Calculated properties

## Se-doped Si (Fd-3m, 3.12 at.% substitutional Se, 1.5×10²¹ cm⁻³), neutral dopants in a periodic supercell, undoped r2SCAN lattice parameters, without SOC
TASK on r²SCAN geometries results
remark: not checked against measurements; its carriers are neither clearly free nor bound; the conduction band edge is ill-defined
shift on doping of the lowest level into which the conduction band edge splits: -0.447 eV
spectral weight of the lowest level into which the conduction band edge splits: 55 %
shift on doping of the second-lowest level into which the conduction band edge splits: 0.212 eV
spectral weight of the second-lowest level into which the conduction band edge splits: 40 %

## Ta_Zn-doped MgZnO2 (Pmc21) at 6.25% site fraction, 1.3×10²¹ Ta/cm³, chemically ordered alloy, neutral supercell dopants, host r2SCAN lattice constants, m site symmetry, SOC neglected
HSE06 on r²SCAN geometries results
remark: not checked against measurements; another form is close in energy, and other methods may prefer it; its carriers are neither clearly free nor bound; the conduction band edge is ill-defined
shift on doping of the lowest level into which the conduction band edge splits: -1.120 eV
spectral weight of the lowest level into which the conduction band edge splits: 46 %
shift on doping of the second-lowest level into which the conduction band edge splits: 0.529 eV
spectral weight of the second-lowest level into which the conduction band edge splits: 48 %

## 4H-SiC (P63mc) with Sb on 0.781% of the C sites (3.8×10²⁰ cm⁻³), periodic array of neutral dopants, site beside 4 Si (hexagonal), at the undoped r2SCAN lattice, site symmetry 3m, no spin-orbit coupling
DFT (r2SCAN) results
remark: not checked against measurements; another form is close in energy, and other methods may prefer it
shift on doping of the lowest level into which the conduction band edge splits: -0.245 eV
spectral weight of the lowest level into which the conduction band edge splits: 22 %
shift on doping of the second-lowest level into which the conduction band edge splits: -0.001 eV
spectral weight of the second-lowest level into which the conduction band edge splits: 73 %

## 2H-WSe2 (P63/mmc) with Ti on 4.17% of the W sites (6.7×10²⁰ cm⁻³), bulk layered crystal, periodic array of neutral dopants, at the undoped r2SCAN+rVV10 lattice, no spin-orbit coupling
LAK on r²SCAN+rVV10 geometries results
remark: not checked against measurements; its carriers are neither clearly free nor bound
shift on doping of the lowest level into which the conduction band edge splits (minority spin): 0.025 eV
spectral weight of the lowest level into which the conduction band edge splits (minority spin): 43 %
shift on doping of the second-lowest level into which the conduction band edge splits (minority spin): 0.080 eV
spectral weight of the second-lowest level into which the conduction band edge splits (minority spin): 27 %
shift on doping of the third-lowest level into which the conduction band edge splits (minority spin): 0.137 eV
spectral weight of the third-lowest level into which the conduction band edge splits (minority spin): 26 %

## InGaZnO4 in the R3m structure with 25% Pb occupancy of the In positions (dopant density 3.1×10²¹ cm⁻³), crystal with separate Ga and Zn layers, neutral dopants in a periodic supercell, undoped r2SCAN lattice parameters, without SOC
TASK on r²SCAN geometries results
remark: not checked against measurements; its carriers are neither clearly free nor bound; the conduction band edge is ill-defined
shift on doping of the lowest level into which the conduction band edge splits (majority spin): -1.639 eV
spectral weight of the lowest level into which the conduction band edge splits (majority spin): 49 %
shift on doping of the second-lowest level into which the conduction band edge splits (majority spin): 0.926 eV
spectral weight of the second-lowest level into which the conduction band edge splits (majority spin): 48 %

## ZnO (space group P6_3mc) doped with 5.9×10²⁰ cm⁻³ of Pb replacing 1.39% of the Zn atoms, neutral dopants in a periodic supercell, undoped r2SCAN lattice parameters, without SOC
DFT (r2SCAN) results
remark: not checked against measurements; the conduction band edge is ill-defined
shift on doping of the lowest level into which the conduction band edge splits: -0.858 eV
spectral weight of the lowest level into which the conduction band edge splits: 31 %
shift on doping of the second-lowest level into which the conduction band edge splits: 0.301 eV
spectral weight of the second-lowest level into which the conduction band edge splits: 68 %

## GaSb:Sn (F-43m, N_Sn = 5.5×10²⁰ cm⁻³, 3.12% of Ga sites), regular array of uncharged dopant atoms, r2SCAN+rVV10-optimized cell of the undoped host, spin-orbit effects omitted
TASK on r²SCAN geometries results
remark: not checked against measurements
shift on doping of the lowest level into which the conduction band edge splits: -0.083 eV
spectral weight of the lowest level into which the conduction band edge splits: 70 %
shift on doping of the second-lowest level into which the conduction band edge splits: 0.030 eV
spectral weight of the second-lowest level into which the conduction band edge splits: 29 %

## 2H-MoSe2 (P63/mmc) with Ti on 4.17% of the Mo sites (6.7×10²⁰ cm⁻³), bulk layered crystal, periodic array of neutral dopants, at the undoped r2SCAN+rVV10 lattice, no spin-orbit coupling
TASK on r²SCAN+rVV10 geometries results
remark: not checked against measurements; its carriers are neither clearly free nor bound
shift on doping of the lowest level into which the conduction band edge splits: 0.004 eV
spectral weight of the lowest level into which the conduction band edge splits: 42 %
shift on doping of the second-lowest level into which the conduction band edge splits: 0.079 eV
spectral weight of the second-lowest level into which the conduction band edge splits: 52 %

## InSb (F-43m) with Se on 3.12% of the Sb sites (4.5×10²⁰ cm⁻³), periodic array of neutral dopants, at the undoped r2SCAN+rVV10 lattice, no spin-orbit coupling
LAK on r²SCAN geometries results
remark: not checked against measurements
shift on doping of the lowest level into which the conduction band edge splits: -0.180 eV
spectral weight of the lowest level into which the conduction band edge splits: 87 %
shift on doping of the second-lowest level into which the conduction band edge splits: 0.426 eV
spectral weight of the second-lowest level into which the conduction band edge splits: 9 %

## hexagonal WSe2 (2H, P63/mmc) with 12.5% V occupancy of the W site (2.0×10²¹ V atoms/cm³), layered crystal in bulk form, neutral dopant superlattice, r2SCAN+rVV10 cell parameters of the undoped host, SOC excluded
HSE06 on r²SCAN+rVV10 geometries results
remark: not checked against measurements
shift on doping of the lowest level into which the conduction band edge splits (minority spin): 0.123 eV
spectral weight of the lowest level into which the conduction band edge splits (minority spin): 74 %
shift on doping of the second-lowest level into which the conduction band edge splits (minority spin): 0.289 eV
spectral weight of the second-lowest level into which the conduction band edge splits (minority spin): 19 %

## 3C-SiC (space group F-43m) doped with 1.5×10²¹ cm⁻³ S occupying 3.12% of the C sites, neutral dopants in a periodic supercell, undoped r2SCAN lattice parameters, without SOC
DFT (r2SCAN) results
remark: not checked against measurements
shift on doping of the lowest level into which the conduction band edge splits: -0.530 eV
spectral weight of the lowest level into which the conduction band edge splits: 33 %
shift on doping of the second-lowest level into which the conduction band edge splits: -0.010 eV
spectral weight of the second-lowest level into which the conduction band edge splits: 66 %

## 4H-SiC (P63mc) with V on 2.78% of the C sites (1.3×10²¹ cm⁻³), periodic array of neutral dopants, site beside 4 Si (hexagonal), at the undoped r2SCAN lattice, site symmetry m, no spin-orbit coupling
DFT (r2SCAN) results
remark: not checked against measurements; another form is close in energy, and other methods may prefer it
shift on doping of the lowest level into which the conduction band edge splits (majority spin): -0.137 eV
spectral weight of the lowest level into which the conduction band edge splits (majority spin): 65 %
shift on doping of the second-lowest level into which the conduction band edge splits (majority spin): 0.256 eV
spectral weight of the second-lowest level into which the conduction band edge splits (majority spin): 18 %

## C-doped 2H-WS2 (P63/mmc) with 2.08% of S sites substituted (7.7×10²⁰ cm⁻³), layered crystal in bulk form, neutral dopant superlattice, r2SCAN+rVV10 cell parameters of the undoped host, SOC excluded
r²SCAN on r²SCAN+rVV10 geometries results
remark: not checked against measurements
shift on doping of the lowest level into which the conduction band edge splits: 0.030 eV
spectral weight of the lowest level into which the conduction band edge splits: 60 %
shift on doping of the second-lowest level into which the conduction band edge splits: 0.093 eV
spectral weight of the second-lowest level into which the conduction band edge splits: 20 %
shift on doping of the third-lowest level into which the conduction band edge splits: 0.304 eV
spectral weight of the third-lowest level into which the conduction band edge splits: 9 %

## InSb:O (F-43m, N_O = 9.0×10²⁰ cm⁻³, 6.25% of Sb sites), regular array of uncharged dopant atoms, r2SCAN+rVV10-optimized cell of the undoped host, spin-orbit effects omitted
DFT (r2SCAN) results
remark: not checked against measurements; its carriers are neither clearly free nor bound; the conduction band edge is ill-defined
shift on doping of the lowest level into which the conduction band edge splits: -1.088 eV
spectral weight of the lowest level into which the conduction band edge splits: 54 %
shift on doping of the second-lowest level into which the conduction band edge splits: 1.126 eV
spectral weight of the second-lowest level into which the conduction band edge splits: 40 %

## Tl-substituted AlN (P63mc, Al-site dopant fraction 2.78%, dopant concentration 1.3×10²¹ cm⁻³), neutral dopants in a periodic supercell, undoped r2SCAN lattice parameters, without SOC
LAK on r²SCAN geometries results
remark: not checked against measurements; the conduction band edge is ill-defined
shift on doping of the lowest level into which the conduction band edge splits: -0.900 eV
spectral weight of the lowest level into which the conduction band edge splits: 48 %
shift on doping of the second-lowest level into which the conduction band edge splits: 0.441 eV
spectral weight of the second-lowest level into which the conduction band edge splits: 50 %

## cubic SrTiO3 (Pm-3m) with Hf on 12.5% of the Ti sites (2.1×10²¹ cm⁻³), periodic array of neutral dopants, at the undoped r2SCAN lattice, no spin-orbit coupling
LAK on r²SCAN geometries results
remark: not checked against measurements; forms that distort the whole host were lower
shift on doping of the lowest level into which the conduction band edge splits: 0.054 eV
spectral weight of the lowest level into which the conduction band edge splits: 71 %
shift on doping of the second-lowest level into which the conduction band edge splits: 0.458 eV
spectral weight of the second-lowest level into which the conduction band edge splits: 25 %

## substitutionally Re-doped HfS2 (P-3m1, 11.1% of Hf sites, 1.7×10²¹ cm⁻³), layered crystal in bulk form, neutral dopant superlattice, r2SCAN+rVV10 cell parameters of the undoped host, SOC excluded
LAK on r²SCAN+rVV10 geometries results
remark: not checked against measurements
shift on doping of the lowest level into which the conduction band edge splits (majority spin): -2.082 eV
spectral weight of the lowest level into which the conduction band edge splits (majority spin): 14 %
shift on doping of the second-lowest level into which the conduction band edge splits (majority spin): 0.190 eV
spectral weight of the second-lowest level into which the conduction band edge splits (majority spin): 76 %

## InSb:O (F-43m, N_O = 4.5×10²⁰ cm⁻³, 3.12% of Sb sites), regular array of uncharged dopant atoms, r2SCAN+rVV10-optimized cell of the undoped host, spin-orbit effects omitted
TASK on r²SCAN geometries results
remark: not checked against measurements; its carriers are neither clearly free nor bound; the conduction band edge is ill-defined
shift on doping of the lowest level into which the conduction band edge splits: -0.857 eV
spectral weight of the lowest level into which the conduction band edge splits: 48 %
shift on doping of the second-lowest level into which the conduction band edge splits: 0.481 eV
spectral weight of the second-lowest level into which the conduction band edge splits: 40 %
shift on doping of the third-lowest level into which the conduction band edge splits: 1.503 eV
spectral weight of the third-lowest level into which the conduction band edge splits: 8 %

## cubic BN (F-43m) with O on 6.25% of the N sites (5.3×10²¹ cm⁻³), periodic array of neutral dopants, at the undoped r2SCAN lattice, no spin-orbit coupling
DFT (r2SCAN) results
remark: not checked against measurements
shift on doping of the lowest level into which the conduction band edge splits: -1.043 eV
spectral weight of the lowest level into which the conduction band edge splits: 31 %
shift on doping of the second-lowest level into which the conduction band edge splits: 0.222 eV
spectral weight of the second-lowest level into which the conduction band edge splits: 66 %

## InGaZnO4 in the R3m structure with 11.1% Sb occupancy of the Ga positions (dopant density 1.4×10²¹ cm⁻³), Ga/Zn layer-ordered crystal, periodic neutral dopants on C_s sites, pristine r2SCAN cell, no SOC
TASK on r²SCAN geometries results
remark: not checked against measurements; another form is close in energy, and other methods may prefer it; the conduction band edge is ill-defined
shift on doping of the lowest level into which the conduction band edge splits: -1.146 eV
spectral weight of the lowest level into which the conduction band edge splits: 51 %
shift on doping of the second-lowest level into which the conduction band edge splits: 0.721 eV
spectral weight of the second-lowest level into which the conduction band edge splits: 48 %

## P-4m2 InAlP2 with 3.4×10²⁰ Si atoms/cm³ occupying 3.12% of the In positions, ordered alloy phase, periodic dopants in the neutral charge state, undoped r2SCAN lattice vectors, spin-orbit effects omitted
TASK on r²SCAN geometries results
remark: not checked against measurements
shift on doping of the lowest level into which the conduction band edge splits: -0.108 eV
spectral weight of the lowest level into which the conduction band edge splits: 85 %
shift on doping of the second-lowest level into which the conduction band edge splits: 0.394 eV
spectral weight of the second-lowest level into which the conduction band edge splits: 13 %